Simulation summary

formula  symmetry  case  theory  result
Au3Cd5  C2/c  Sn atom occupying a Cd lattice site (6-fold site), substituted fraction x = 1/20  r2SCAN  a-axis lattice constant 12.82 Å; b-axis lattice constant 10.61 Å; c 5.720 Å; mean dopant-site bond length (CN = 6) 2.852 Å; volume change per atom 2.346 %
RbK2BiI6  R3  Sn atom occupying a Bi lattice site, substituted fraction x = 1/4  HSE06  a-axis lattice constant 8.772 Å; c 22.90 Å; mean dopant-site bond length (CN = 6) 3.027 Å; volume change per atom -0.506 %